Calculated properties

EuNbF6 [R-3m] / HSE06 / calculated Eg (direct) 1.15 eV
Ba2Nb2O7 [C2/m] / r²SCAN / non-SOC r2SCAN band gap 4.81 eV
EuNi2P2 [I4/mmm] / r²SCAN / interband contribution to ε2 at 0.5 eV 55 / interband contribution to ε2 at 0.75 eV 42 / interband contribution to ε2 at 1 eV 26 / interband contribution to ε2 at 1.25 eV 19 / interband contribution to ε2 at 1.5 eV 16 / interband contribution to ε2 at 2 eV 13
α-calcium digermanide / r²SCAN / Ca-3d N(EF) per eV per Ca atom 0.070 / Ge-4s N(EF) per eV per Ge atom 0.027 / Ge-4p N(EF) per eV per Ge atom 0.060
Ca2Pd3AgSn4 [P-4m2] / r²SCAN / DOS at the Fermi level 0.42 per eV per atom
ScNi2Cu [P4/mmm] / r²SCAN / volume 12.7 Å^3/atom
FeCo2B [Pnma] / r²SCAN / magnetic moment at the Fe site 2.79 μB / magnetic moment at the Co site 1.51 μB / magnetic moment at the B site -0.11 μB
2D layered perovskite caesium antimony iodide / r²SCAN+rVV10 / pressure coefficient of the band gap dE_g/dP -162 meV/GPa / calculated band gap volume deformation potential 2.31 eV / calculated direct-gap volume deformation potential aV 1.83 eV / K 14.3 GPa
LiPuRuRh [F-43m] / r²SCAN / magnetic moment at the Li site 0.04 μB / magnetic moment at the Pu site 4.42 μB / magnetic moment at the Ru site -0.76 μB / magnetic moment at the Rh site -0.36 μB
KVPS5 [C2/m] / r²SCAN+rVV10 shifted to the HSE06 gap / calculated absorption threshold measured from the band-gap energy 0.12 eV / direct absorption onset at α = 10 μm⁻¹ 2.47 eV / linear absorption coefficient (direct transitions, 589 nm) 2.3 per μm / limiting efficiency of a 0.5-micrometre-thick solar cell based on the direct absorption spectrum 28.4 %
AgCoF4 [P2_1/c] / r²SCAN+U shifted to the HSE06 gap / principal refractive index at 589 nm (3° from a) 4.06 / principal refractive index at 589 nm (axis nearly normal to the ab plane) 2.42 / refractive index at 589 nm for light polarized along b 3.64
rubidium pentafluoroantimonate(III) (Rb2SbF5) [Cmcm] / r²SCAN / mean Bader atomic volume of rubidium 25.2 Å3 / mean Bader atomic volume of antimony 19.3 Å3 / mean Bader atomic volume of fluorine 15.9 Å3